Computed values

We ran vdW-DF-cx on W$_4$S$_6$TeSe (space group No. 8) (remark: doubtful: it includes the strain energy of another functional's geometry) and found that its energy of mixing from W2S3Se and W2S3Te in the Pm structure is 0.430 meV/atom.